Relaxed structures from a DFT study of W on Nb's site at the 1/2⟨111⟩ screw dislocation in Nb (Im-3m)

They can include metastable forms and reference structures, such as a clean host or a free molecule. Learned potentials proposed many of the starting structures, and made any amorphous part.

The defect in the dipole's cell (Nb404W), relaxed in PBEsol with the first 222 atoms held:
405
Lattice="20.0833 -20.8592 1.4861 20.0833 20.8592 -1.4861 0 0 8.5031" pbc="T T T"
Nb 20.99 17.399 -1.175
Nb 11.526 10.426 -0.655
Nb 15.645 8.146 -0.403
Nb 15.648 12.7 -0.422
Nb 23.69 12.772 -0.394
Nb 19.711 10.424 -0.332
Nb 19.703 15.042 -0.294
Nb 15.62 3.591 -0.241
Nb 6.013 5.881 -0.106
Nb 19.572 19.676 -0.13
Nb 15.473 -1.025 0.122
Nb 10.142 3.651 0.221
Nb 10.147 8.156 0.206
Nb 4.822 -1.022 0.353
Nb 26.31 12.783 0.428
Nb 14.277 5.873 0.534
Nb 14.278 10.423 0.451
Nb 11.457 -8.085 0.644
Nb 11.462 -3.385 0.558
Nb 18.362 8.129 0.621
Nb 18.365 12.718 0.604
Nb 22.359 15.099 0.624
Nb 8.775 1.329 0.714
Nb 4.669 3.598 0.686
Nb 18.322 17.317 0.713
Nb 7.535 -5.726 0.917
Nb 14.212 1.311 0.86
Nb 8.76 5.883 1.038
Nb 18.024 -5.757 1.225
Nb 3.562 -3.392 1.203
Nb 7.447 -1.036 1.178
Nb 18.022 -15.104 1.255
Nb 22.016 -12.722 1.275
Nb 18.009 -10.43 1.293
Nb 14.088 -3.372 1.294
Nb 12.903 8.155 1.34
Nb 26.103 -10.428 1.428
Nb 14.072 -8.076 1.438
Nb 3.401 1.272 1.47
Nb 12.898 3.611 1.486
Nb 17.011 10.423 1.508
Nb 24.991 15.132 1.475
Nb 17.003 5.857 1.586
Nb 21.047 12.747 1.558
Nb 17.01 14.989 1.551
Nb 10.148 -5.739 1.67
Nb 10.145 -1.034 1.655
Nb 20.99 17.399 1.659
Nb 7.389 3.617 1.793
Nb 20.809 -19.681 2.008
Nb 6.207 -3.37 2.03
Nb 16.736 -3.391 2.119
Nb 12.847 -1.041 2.131
Nb 20.678 -15.047 2.173
Nb 20.67 -10.429 2.211
Nb 11.53 5.879 2.225
Nb 11.526 10.426 2.18
Nb 16.691 -12.777 2.273
Nb 24.733 -12.705 2.3
Nb 16.692 -8.084 2.259
Nb 2.158 -1.094 2.29
Nb 12.761 -5.727 2.421
Nb 6.077 1.315 2.434
Nb 15.645 8.146 2.431
Nb 15.648 12.7 2.413
Nb 23.69 12.772 2.44
Nb 28.855 -10.43 2.534
Nb 19.711 10.424 2.502
Nb 19.703 15.042 2.541
Nb 11.511 1.324 2.578
Nb 15.62 3.591 2.593
Nb 8.84 -8.084 2.707
Nb 6.013 5.881 2.729
Nb 19.572 19.676 2.705
Nb 8.831 -3.384 2.768
Nb 15.473 -1.025 2.956
Nb 10.147 8.156 3.04
Nb 19.392 -17.403 3.054
Nb 19.336 -8.107 3.14
Nb 10.142 3.651 3.055
Nb 23.371 -14.994 3.162
Nb 19.334 -12.752 3.156
Nb 23.37 -10.428 3.205
Nb 15.388 -5.726 3.211
Nb 4.822 -1.022 3.187
Nb 15.38 -10.431 3.275
Nb 14.278 10.423 3.285
Nb 26.31 12.783 3.262
Nb 27.473 -12.699 3.39
Nb 11.462 -3.385 3.392
Nb 14.277 5.873 3.369
Nb 18.365 12.718 3.439
Nb 11.457 -8.085 3.478
Nb 8.775 1.329 3.548
Nb 4.669 3.598 3.52
Nb 18.362 8.129 3.456
Nb 22.359 15.099 3.459
Nb 18.322 17.317 3.547
Nb 14.212 1.311 3.694
Nb 7.535 -5.726 3.752
Nb 8.76 5.883 3.872
Nb 22.059 -17.322 4
Nb 3.562 -3.392 4.038
Nb 7.447 -1.036 4.012
Nb 18.022 -15.104 4.089
Nb 22.016 -12.722 4.109
Nb 18.009 -10.43 4.128
Nb 18.024 -5.757 4.059
Nb 14.088 -3.372 4.128
Nb 12.903 8.155 4.175
Nb 26.103 -10.428 4.262
Nb 14.072 -8.076 4.272
Nb 3.401 1.272 4.305
Nb 12.898 3.611 4.321
Nb 17.011 10.423 4.342
Nb 24.991 15.132 4.309
Nb 17.003 5.857 4.421
Nb 21.047 12.747 4.392
Nb 17.01 14.989 4.386
Nb 10.148 -5.739 4.504
Nb 10.145 -1.034 4.489
Nb 20.99 17.399 4.494
Nb 7.389 3.617 4.627
Nb 20.809 -19.681 4.843
Nb 6.207 -3.37 4.864
Nb 20.678 -15.047 5.007
Nb 20.67 -10.429 5.046
Nb 16.736 -3.391 4.953
Nb 12.847 -1.041 4.966
Nb 11.526 10.426 5.014
Nb 16.691 -12.777 5.107
Nb 24.733 -12.705 5.135
Nb 16.692 -8.084 5.093
Nb 2.158 -1.094 5.124
Nb 11.53 5.879 5.059
Nb 15.648 12.7 5.247
Nb 12.761 -5.727 5.255
Nb 6.077 1.315 5.268
Nb 15.645 8.146 5.265
Nb 19.711 10.424 5.336
Nb 23.69 12.772 5.275
Nb 28.855 -10.43 5.368
Nb 11.511 1.324 5.412
Nb 15.62 3.591 5.428
Nb 19.703 15.042 5.375
Nb 8.84 -8.084 5.541
Nb 19.572 19.676 5.539
Nb 8.831 -3.384 5.602
Nb 6.013 5.881 5.563
Nb 15.473 -1.025 5.79
Nb 19.392 -17.404 5.888
Nb 10.142 3.651 5.89
Nb 10.147 8.156 5.874
Nb 23.371 -14.994 5.996
Nb 19.334 -12.752 5.99
Nb 23.37 -10.427 6.039
Nb 19.336 -8.107 5.975
Nb 15.388 -5.726 6.045
Nb 4.822 -1.022 6.022
Nb 15.38 -10.431 6.11
Nb 14.278 10.423 6.12
Nb 26.31 12.783 6.096
Nb 27.473 -12.699 6.225
Nb 11.462 -3.385 6.226
Nb 14.277 5.873 6.203
Nb 11.457 -8.085 6.313
Nb 18.362 8.129 6.29
Nb 18.365 12.718 6.273
Nb 22.359 15.099 6.293
Nb 8.775 1.329 6.382
Nb 4.669 3.598 6.355
Nb 18.322 17.317 6.382
Nb 14.212 1.311 6.529
Nb 7.535 -5.726 6.586
Nb 8.76 5.883 6.706
Nb 22.059 -17.322 6.834
Nb 7.447 -1.036 6.847
Nb 18.022 -15.104 6.923
Nb 22.016 -12.722 6.943
Nb 18.024 -5.757 6.894
Nb 3.562 -3.392 6.872
Nb 18.009 -10.43 6.962
Nb 14.088 -3.372 6.962
Nb 12.903 8.155 7.009
Nb 26.103 -10.428 7.097
Nb 14.072 -8.075 7.106
Nb 3.401 1.272 7.139
Nb 24.991 15.132 7.143
Nb 12.898 3.611 7.155
Nb 17.011 10.423 7.177
Nb 21.047 12.747 7.226
Nb 17.01 14.989 7.22
Nb 10.148 -5.739 7.339
Nb 10.145 -1.034 7.324
Nb 17.003 5.857 7.255
Nb 7.389 3.617 7.461
Nb 20.809 -19.681 7.677
Nb 6.207 -3.37 7.699
Nb 20.678 -15.047 7.841
Nb 16.736 -3.391 7.787
Nb 12.847 -1.041 7.8
Nb 16.691 -12.777 7.942
Nb 20.67 -10.429 7.88
Nb 16.692 -8.084 7.927
Nb 11.53 5.879 7.894
Nb 24.733 -12.705 7.969
Nb 2.158 -1.094 7.958
Nb 12.761 -5.727 8.089
Nb 6.077 1.315 8.103
Nb 28.855 -10.43 8.202
Nb 11.511 1.324 8.247
Nb 8.84 -8.084 8.375
Nb 8.831 -3.384 8.437
Nb 19.392 -17.403 8.723
Nb 23.371 -14.994 8.831
Nb 19.334 -12.752 8.824
Nb 19.336 -8.107 8.809
Nb 15.38 -10.431 8.944
Nb 23.37 -10.427 8.874
Nb 15.388 -5.726 8.88
Nb 27.473 -12.699 9.059
Nb 22.059 -17.322 9.669
Nb 27.617 10.424 -0.591
Nb 23.69 8.078 -0.378
Nb 19.7 5.807 -0.262
Nb 23.643 3.387 -0.241
Nb 19.572 1.177 -0.069
Nb 34.172 3.362 -0.147
Nb 30.234 5.73 0.219
Nb 30.187 1.039 0.27
Nb 27.483 -3.607 0.377
Nb 36.979 -1.277 0.409
Nb 26.309 8.067 0.446
Nb 26.304 3.345 0.581
Nb 22.373 10.425 0.586
Nb 32.931 1.034 0.699
Nb 36.819 3.386 0.677
Nb 22.359 5.752 0.655
Nb 31.621 -5.885 0.837
Nb 18.317 3.533 0.763
Nb 22.246 1.09 0.856
Nb 26.178 -1.289 0.99
Nb 18.141 -1.094 1.015
Nb 32.845 5.719 0.966
Nb 22.07 -3.537 1.112
Nb 35.71 -3.601 1.192
Nb 31.598 -1.324 1.165
Nb 28.926 8.075 1.239
Nb 22.019 -8.134 1.257
Nb 26.104 -5.874 1.341
Nb 28.917 3.38 1.338
Nb 12.908 12.696 1.322
Nb 25.003 10.425 1.439
Nb 14.072 -12.79 1.453
Nb 35.559 1.016 1.529
Nb 24.993 5.719 1.505
Nb 21.045 8.102 1.573
Nb 10.149 -10.434 1.684
Nb 30.234 -8.159 1.671
Nb 30.238 -3.655 1.657
Nb 20.989 3.452 1.703
Nb 24.914 1.026 1.75
Nb 16.892 1.268 1.822
Nb 20.816 -1.181 1.941
Nb 34.368 -5.883 1.983
Nb 31.547 3.376 1.958
Nb 31.542 8.079 2.01
Nb 20.683 -5.812 2.138
Nb 24.765 -3.592 2.11
Nb 28.866 -1.316 2.096
Nb 27.618 10.425 2.243
Nb 24.737 -8.151 2.28
Nb 34.302 -1.317 2.279
Nb 27.622 5.713 2.299
Nb 38.224 1.088 2.424
Nb 12.764 -10.433 2.472
Nb 28.85 -5.88 2.482
Nb 27.55 1.039 2.545
Nb 23.69 8.079 2.457
Nb 23.649 3.386 2.594
Nb 19.7 5.807 2.573
Nb 34.175 3.365 2.687
Nb 19.571 1.177 2.765
Nb 32.99 -3.619 2.919
Nb 23.498 -1.269 2.883
Nb 19.397 -3.457 3.007
Nb 23.379 -5.862 3.124
Nb 30.228 1.032 3.1
Nb 30.237 5.734 3.056
Nb 15.389 -15.139 3.241
Nb 27.483 -3.612 3.213
Nb 36.98 -1.278 3.244
Nb 26.31 8.067 3.278
Nb 27.478 -8.158 3.37
Nb 26.296 3.361 3.425
Nb 22.373 10.425 3.42
Nb 32.938 1.034 3.534
Nb 36.821 3.386 3.512
Nb 22.359 5.751 3.489
Nb 18.317 3.533 3.597
Nb 31.622 -5.887 3.671
Nb 22.244 1.088 3.692
Nb 26.176 -1.308 3.837
Nb 18.141 -1.094 3.849
Nb 32.846 5.72 3.8
Nb 22.069 -3.536 3.944
Nb 35.71 -3.601 4.027
Nb 31.604 -1.33 4.001
Nb 22.019 -8.134 4.091
Nb 28.925 8.076 4.074
Nb 26.105 -5.877 4.174
Nb 28.917 3.371 4.174
Nb 12.908 12.696 4.157
Nb 14.072 -12.789 4.288
Nb 24.993 5.718 4.34
Nb 25.003 10.425 4.274
Nb 35.561 1.017 4.364
Nb 21.046 8.102 4.408
Nb 10.149 -10.433 4.519
Nb 30.234 -8.16 4.505
Nb 30.238 -3.658 4.491
Nb 20.988 3.451 4.537
Nb 24.914 1.021 4.586
Nb 16.892 1.268 4.656
Nb 34.369 -5.884 4.818
Nb 20.815 -1.182 4.777
Nb 31.547 3.378 4.794
Nb 31.542 8.078 4.845
Nb 24.763 -3.598 4.942
Nb 28.866 -1.323 4.932
Nb 20.683 -5.811 4.973
Nb 24.737 -8.15 5.115
Nb 34.302 -1.319 5.115
Nb 27.621 5.714 5.134
Nb 27.618 10.424 5.078
Nb 12.765 -10.432 5.307
Nb 28.851 -5.883 5.318
Nb 38.223 1.088 5.258
Nb 23.69 8.079 5.291
Nb 23.646 3.382 5.428
Nb 19.7 5.807 5.407
Nb 27.539 1.02 5.459
Nb 34.173 3.364 5.523
Nb 19.57 1.177 5.599
Nb 23.498 -1.269 5.719
Nb 32.989 -3.62 5.755
Nb 19.397 -3.457 5.841
Nb 30.223 1.03 5.938
Nb 30.233 5.73 5.888
Nb 23.378 -5.863 5.959
Nb 27.484 -3.611 6.048
Nb 15.389 -15.138 6.076
Nb 36.979 -1.278 6.078
Nb 26.309 8.065 6.114
Nb 27.478 -8.158 6.206
Nb 26.291 3.359 6.26
Nb 36.82 3.386 6.346
Nb 22.359 5.751 6.324
Nb 22.373 10.425 6.255
Nb 32.936 1.033 6.368
Nb 18.317 3.533 6.432
Nb 31.621 -5.884 6.506
Nb 22.242 1.089 6.527
Nb 32.844 5.72 6.634
Nb 26.169 -1.311 6.674
Nb 18.14 -1.094 6.684
Nb 22.071 -3.536 6.779
Nb 31.596 -1.328 6.837
Nb 22.019 -8.134 6.926
Nb 35.71 -3.601 6.862
Nb 28.925 8.075 6.907
Nb 26.105 -5.875 7.009
Nb 28.903 3.361 7.02
Nb 12.908 12.696 6.991
Nb 14.072 -12.789 7.123
Nb 25.003 10.425 7.108
Nb 35.559 1.017 7.198
Nb 24.992 5.716 7.176
Nb 21.045 8.102 7.242
Nb 30.234 -8.158 7.34
Nb 30.234 -3.651 7.326
Nb 10.149 -10.433 7.353
Nb 24.931 1.022 7.429
Nb 20.988 3.451 7.371
Nb 16.892 1.268 7.491
Nb 20.814 -1.181 7.609
Nb 31.545 3.375 7.629
Nb 34.368 -5.883 7.652
Nb 31.541 8.077 7.679
Nb 20.684 -5.811 7.808
Nb 24.765 -3.592 7.78
Nb 28.841 -1.287 7.761
Nb 24.737 -8.15 7.95
Nb 34.3 -1.318 7.949
Nb 27.619 5.716 7.968
Nb 12.765 -10.432 8.141
Nb 38.223 1.088 8.092
Nb 28.852 -5.879 8.152
W 27.526 1.044 8.254
Nb 32.987 -3.617 8.588
Nb 23.494 -1.269 8.552
Nb 19.397 -3.456 8.675
Nb 23.379 -5.86 8.793
Nb 15.389 -15.139 8.91
Nb 27.478 -8.157 9.039

The defect in the dipole's cell (Nb404W), relaxed in PBEsol with the first 222 atoms held:
405
Lattice="20.0833 -20.8592 1.4861 20.0833 20.8592 -1.4861 0 0 8.5031" pbc="T T T"
Nb 20.99 17.399 -1.175
Nb 27.617 10.427 -0.593
Nb 15.645 8.146 -0.403
Nb 23.69 12.772 -0.394
Nb 19.699 5.807 -0.261
Nb 19.711 10.424 -0.332
Nb 19.703 15.042 -0.294
Nb 15.62 3.591 -0.241
Nb 6.013 5.881 -0.106
Nb 15.473 -1.025 0.122
Nb 10.142 3.651 0.221
Nb 10.147 8.156 0.206
Nb 4.822 -1.022 0.353
Nb 26.31 12.783 0.428
Nb 14.277 5.873 0.534
Nb 11.457 -8.085 0.644
Nb 11.462 -3.385 0.558
Nb 18.362 8.129 0.621
Nb 22.372 10.425 0.586
Nb 18.365 12.718 0.604
Nb 22.359 15.099 0.624
Nb 8.775 1.329 0.714
Nb 4.669 3.598 0.686
Nb 18.316 3.533 0.764
Nb 7.535 -5.726 0.917
Nb 14.212 1.311 0.86
Nb 8.76 5.883 1.038
Nb 18.024 -5.757 1.225
Nb 3.562 -3.392 1.203
Nb 7.447 -1.036 1.178
Nb 18.022 -15.104 1.255
Nb 22.016 -12.722 1.275
Nb 18.009 -10.43 1.293
Nb 14.088 -3.372 1.294
Nb 12.903 8.155 1.34
Nb 14.072 -8.076 1.438
Nb 25.001 10.426 1.438
Nb 3.401 1.272 1.47
Nb 12.898 3.611 1.486
Nb 17.011 10.423 1.508
Nb 24.991 15.132 1.475
Nb 17.003 5.857 1.586
Nb 21.045 8.102 1.573
Nb 21.047 12.747 1.558
Nb 10.149 -10.432 1.682
Nb 10.148 -5.739 1.67
Nb 10.145 -1.034 1.655
Nb 20.99 17.399 1.659
Nb 16.892 1.268 1.823
Nb 7.389 3.617 1.793
Nb 20.809 -19.681 2.008
Nb 6.207 -3.37 2.03
Nb 16.736 -3.391 2.119
Nb 12.847 -1.041 2.131
Nb 20.678 -15.047 2.173
Nb 20.67 -10.429 2.211
Nb 11.53 5.879 2.225
Nb 27.617 10.427 2.242
Nb 16.691 -12.777 2.273
Nb 24.733 -12.705 2.3
Nb 16.692 -8.084 2.259
Nb 2.158 -1.094 2.29
Nb 12.761 -5.727 2.421
Nb 6.077 1.315 2.434
Nb 15.645 8.146 2.431
Nb 23.69 12.772 2.44
Nb 12.764 -10.432 2.472
Nb 19.711 10.424 2.502
Nb 19.703 15.042 2.541
Nb 11.511 1.324 2.578
Nb 15.62 3.591 2.593
Nb 19.699 5.807 2.573
Nb 8.84 -8.084 2.707
Nb 6.013 5.881 2.729
Nb 8.831 -3.384 2.768
Nb 15.473 -1.025 2.956
Nb 10.147 8.156 3.04
Nb 19.392 -17.403 3.054
Nb 19.336 -8.107 3.14
Nb 10.142 3.651 3.055
Nb 23.371 -14.994 3.162
Nb 19.334 -12.752 3.156
Nb 15.388 -5.726 3.211
Nb 4.822 -1.022 3.187
Nb 15.38 -10.431 3.275
Nb 26.31 12.783 3.262
Nb 27.473 -12.699 3.39
Nb 11.462 -3.385 3.392
Nb 14.277 5.873 3.369
Nb 22.372 10.425 3.42
Nb 18.365 12.718 3.439
Nb 11.457 -8.085 3.478
Nb 8.775 1.329 3.548
Nb 4.669 3.598 3.52
Nb 18.362 8.129 3.456
Nb 22.359 15.099 3.459
Nb 18.316 3.533 3.599
Nb 14.212 1.311 3.694
Nb 7.535 -5.726 3.752
Nb 8.76 5.883 3.872
Nb 22.059 -17.322 4
Nb 3.562 -3.392 4.038
Nb 7.447 -1.036 4.012
Nb 18.022 -15.104 4.089
Nb 22.016 -12.722 4.109
Nb 18.009 -10.43 4.128
Nb 18.024 -5.757 4.059
Nb 14.088 -3.372 4.128
Nb 12.903 8.155 4.175
Nb 14.072 -8.076 4.272
Nb 3.401 1.272 4.305
Nb 12.898 3.611 4.321
Nb 17.011 10.423 4.342
Nb 25.001 10.426 4.272
Nb 24.991 15.132 4.309
Nb 17.003 5.857 4.421
Nb 21.044 8.102 4.407
Nb 21.047 12.747 4.392
Nb 10.149 -10.432 4.517
Nb 10.148 -5.739 4.504
Nb 10.145 -1.034 4.489
Nb 20.99 17.399 4.494
Nb 7.389 3.617 4.627
Nb 16.892 1.268 4.657
Nb 20.809 -19.681 4.843
Nb 6.207 -3.37 4.864
Nb 20.678 -15.047 5.007
Nb 20.67 -10.429 5.046
Nb 16.736 -3.391 4.953
Nb 12.847 -1.041 4.966
Nb 16.691 -12.777 5.107
Nb 24.733 -12.705 5.135
Nb 16.692 -8.084 5.093
Nb 2.158 -1.094 5.124
Nb 11.53 5.879 5.059
Nb 27.617 10.427 5.076
Nb 12.764 -10.432 5.306
Nb 12.761 -5.727 5.255
Nb 6.077 1.315 5.268
Nb 15.645 8.146 5.265
Nb 19.711 10.424 5.336
Nb 23.69 12.772 5.275
Nb 11.511 1.324 5.412
Nb 15.62 3.591 5.428
Nb 19.699 5.807 5.407
Nb 19.703 15.042 5.375
Nb 8.84 -8.084 5.541
Nb 8.831 -3.384 5.602
Nb 6.013 5.881 5.563
Nb 15.473 -1.025 5.79
Nb 19.392 -17.404 5.888
Nb 10.142 3.651 5.89
Nb 10.147 8.156 5.874
Nb 23.371 -14.994 5.996
Nb 19.334 -12.752 5.99
Nb 19.336 -8.107 5.975
Nb 15.388 -5.726 6.045
Nb 4.822 -1.022 6.022
Nb 15.38 -10.431 6.11
Nb 26.31 12.783 6.096
Nb 27.473 -12.699 6.225
Nb 11.462 -3.385 6.226
Nb 14.277 5.873 6.203
Nb 11.457 -8.085 6.313
Nb 18.362 8.129 6.29
Nb 22.372 10.425 6.254
Nb 18.365 12.718 6.273
Nb 22.359 15.099 6.293
Nb 8.775 1.329 6.382
Nb 18.316 3.533 6.433
Nb 4.669 3.598 6.355
Nb 14.212 1.311 6.529
Nb 7.535 -5.726 6.586
Nb 8.76 5.883 6.706
Nb 22.059 -17.322 6.834
Nb 7.447 -1.036 6.847
Nb 18.022 -15.104 6.923
Nb 22.016 -12.722 6.943
Nb 18.024 -5.757 6.894
Nb 3.562 -3.392 6.872
Nb 18.009 -10.43 6.962
Nb 14.088 -3.372 6.962
Nb 12.903 8.155 7.009
Nb 14.072 -8.075 7.106
Nb 3.401 1.272 7.139
Nb 25.001 10.426 7.107
Nb 24.991 15.132 7.143
Nb 12.898 3.611 7.155
Nb 21.045 8.102 7.242
Nb 17.011 10.423 7.177
Nb 21.047 12.747 7.226
Nb 10.148 -5.739 7.339
Nb 10.145 -1.034 7.324
Nb 17.003 5.857 7.255
Nb 10.149 -10.432 7.351
Nb 16.892 1.268 7.491
Nb 7.389 3.617 7.461
Nb 20.809 -19.681 7.677
Nb 6.207 -3.37 7.699
Nb 20.678 -15.047 7.841
Nb 16.736 -3.391 7.787
Nb 12.847 -1.041 7.8
Nb 16.691 -12.777 7.942
Nb 20.67 -10.429 7.88
Nb 16.692 -8.084 7.927
Nb 11.53 5.879 7.894
Nb 24.733 -12.705 7.969
Nb 2.158 -1.094 7.958
Nb 12.764 -10.432 8.14
Nb 12.761 -5.727 8.089
Nb 6.077 1.315 8.103
Nb 11.511 1.324 8.247
Nb 8.84 -8.084 8.375
Nb 8.831 -3.384 8.437
Nb 19.392 -17.403 8.723
Nb 23.371 -14.994 8.831
Nb 19.334 -12.752 8.824
Nb 19.336 -8.107 8.809
Nb 15.38 -10.431 8.944
Nb 15.388 -5.726 8.88
Nb 27.473 -12.699 9.059
Nb 22.059 -17.322 9.669
Nb 11.526 10.427 -0.656
Nb 23.689 8.08 -0.379
Nb 15.647 12.702 -0.424
Nb 23.647 3.386 -0.237
Nb 34.172 3.363 -0.151
Nb 19.572 1.177 -0.067
Nb 19.572 19.676 -0.13
Nb 30.225 1.013 0.24
Nb 30.235 5.73 0.212
Nb 27.493 -3.592 0.376
Nb 36.979 -1.277 0.407
Nb 26.31 8.071 0.442
Nb 14.278 10.425 0.45
Nb 26.294 3.367 0.589
Nb 32.932 1.029 0.702
Nb 36.819 3.385 0.676
Nb 22.358 5.752 0.655
Nb 18.322 17.318 0.712
Nb 31.619 -5.884 0.833
Nb 22.246 1.088 0.863
Nb 26.175 -1.314 1.02
Nb 18.14 -1.094 1.017
Nb 32.846 5.72 0.962
Nb 22.07 -3.535 1.115
Nb 31.585 -1.341 1.132
Nb 35.711 -3.599 1.189
Nb 28.925 8.079 1.236
Nb 22.019 -8.133 1.258
Nb 26.108 -5.874 1.342
Nb 28.919 3.378 1.331
Nb 12.907 12.695 1.319
Nb 26.103 -10.428 1.427
Nb 14.072 -12.789 1.452
Nb 35.557 1.016 1.526
Nb 24.993 5.721 1.506
Nb 17.009 14.991 1.549
Nb 30.232 -3.652 1.647
Nb 30.232 -8.157 1.668
Nb 20.988 3.452 1.706
Nb 24.913 1.02 1.76
Nb 20.813 -1.182 1.946
Nb 34.366 -5.882 1.979
Nb 31.549 3.377 1.95
Nb 31.542 8.078 2.007
Nb 20.684 -5.811 2.14
Nb 24.767 -3.591 2.121
Nb 28.859 -1.311 2.09
Nb 11.526 10.426 2.177
Nb 24.737 -8.15 2.282
Nb 34.3 -1.319 2.275
Nb 27.62 5.721 2.296
Nb 38.223 1.088 2.423
Nb 15.649 12.702 2.41
Nb 28.854 -10.429 2.532
Nb 28.849 -5.88 2.481
Nb 23.69 8.079 2.455
Nb 27.534 1.044 2.592
Nb 23.644 3.387 2.597
Nb 34.172 3.363 2.683
Nb 19.572 19.676 2.705
Nb 19.571 1.177 2.767
Nb 32.988 -3.618 2.907
Nb 23.493 -1.272 2.894
Nb 19.395 -3.457 3.008
Nb 30.235 5.733 3.047
Nb 23.381 -5.861 3.126
Nb 30.227 1.023 3.079
Nb 15.39 -15.139 3.239
Nb 23.37 -10.427 3.205
Nb 27.488 -3.607 3.221
Nb 36.979 -1.276 3.242
Nb 26.31 8.07 3.278
Nb 14.278 10.425 3.285
Nb 27.478 -8.158 3.371
Nb 26.292 3.367 3.426
Nb 32.933 1.031 3.536
Nb 36.819 3.386 3.51
Nb 22.357 5.751 3.49
Nb 18.322 17.318 3.547
Nb 31.62 -5.888 3.668
Nb 22.244 1.087 3.698
Nb 32.846 5.72 3.797
Nb 26.18 -1.316 3.86
Nb 18.14 -1.093 3.851
Nb 35.712 -3.6 4.023
Nb 22.068 -3.536 3.95
Nb 31.594 -1.337 3.977
Nb 22.019 -8.133 4.093
Nb 28.925 8.078 4.071
Nb 26.106 -5.877 4.176
Nb 28.921 3.377 4.168
Nb 12.908 12.695 4.153
Nb 14.072 -12.789 4.286
Nb 26.103 -10.428 4.262
Nb 24.992 5.72 4.34
Nb 35.556 1.016 4.361
Nb 17.008 14.991 4.384
Nb 30.234 -8.161 4.504
Nb 30.243 -3.658 4.481
Nb 20.988 3.451 4.54
Nb 24.912 1.017 4.597
Nb 34.366 -5.885 4.815
Nb 20.813 -1.183 4.78
Nb 31.55 3.376 4.784
Nb 31.542 8.078 4.842
Nb 20.684 -5.811 4.975
Nb 24.768 -3.593 4.954
Nb 28.878 -1.348 5.018
Nb 11.526 10.426 5.013
Nb 24.738 -8.15 5.117
Nb 34.301 -1.32 5.108
Nb 27.622 5.719 5.132
Nb 15.648 12.701 5.245
Nb 28.853 -5.881 5.318
Nb 38.223 1.089 5.258
Nb 23.689 8.079 5.29
Nb 28.855 -10.429 5.367
Nb 27.535 1.031 5.424
Nb 23.646 3.384 5.433
Nb 34.172 3.365 5.518
Nb 19.572 19.676 5.539
Nb 19.571 1.177 5.602
Nb 32.99 -3.621 5.744
Nb 23.497 -1.273 5.728
Nb 19.395 -3.458 5.843
Nb 30.22 1.015 5.922
Nb 30.236 5.731 5.881
Nb 23.371 -10.427 6.039
Nb 23.383 -5.86 5.961
Nb 15.39 -15.138 6.073
Nb 27.488 -3.612 6.061
Nb 36.979 -1.277 6.076
Nb 26.31 8.069 6.112
Nb 14.278 10.424 6.119
Nb 27.479 -8.157 6.207
Nb 26.296 3.363 6.262
Nb 36.819 3.386 6.344
Nb 22.358 5.751 6.324
Nb 32.931 1.031 6.37
Nb 18.321 17.318 6.381
Nb 31.621 -5.888 6.505
Nb 22.245 1.086 6.532
Nb 32.846 5.72 6.632
Nb 26.194 -1.32 6.704
Nb 18.14 -1.093 6.686
Nb 22.069 -3.535 6.783
Nb 31.588 -1.335 6.816
Nb 22.02 -8.133 6.927
Nb 35.71 -3.6 6.857
Nb 28.925 8.079 6.905
Nb 26.109 -5.875 7.011
Nb 28.921 3.374 7.002
Nb 12.906 12.697 6.987
Nb 14.072 -12.789 7.12
Nb 26.104 -10.427 7.097
Nb 35.557 1.016 7.195
Nb 24.994 5.718 7.174
Nb 17.009 14.99 7.218
Nb 30.235 -8.158 7.338
Nb 30.222 -3.624 7.317
Nb 24.916 1.018 7.432
Nb 20.989 3.452 7.374
Nb 34.366 -5.884 7.649
Nb 20.814 -1.182 7.614
Nb 31.55 3.375 7.619
Nb 31.541 8.078 7.676
Nb 20.685 -5.811 7.809
Nb 24.766 -3.594 7.789
W 28.86 -1.338 7.808
Nb 34.301 -1.319 7.942
Nb 24.738 -8.149 7.952
Nb 27.621 5.72 7.966
Nb 38.222 1.089 8.092
Nb 28.855 -10.429 8.201
Nb 28.853 -5.878 8.151
Nb 27.555 1.007 8.259
Nb 32.986 -3.617 8.577
Nb 23.496 -1.272 8.562
Nb 19.396 -3.457 8.677
Nb 23.382 -5.861 8.797
Nb 15.39 -15.139 8.908
Nb 23.371 -10.427 8.874
Nb 27.477 -8.157 9.04
